Computed values

B1 lithium fluoride
functional: DFT-HSE06
ΘD: 726 K
measured: Debye temperature = 732 K (measured at about half the Debye temperature)

IrCr₃ [Pm3̄n]
functional: PBE0
spin magnetic moment μS on the chromium atom: 3.09 μB